| Crystal | Symmetry | Theory | Density [g/cm³] | Energy above competing phases [meV/atom] | Cohesive energy [eV/atom] |
|---|---|---|---|---|---|
| Ba2InO3Br | P4/nmm, no. 129 | r²SCAN | 6.06 | -23 | 4.82 |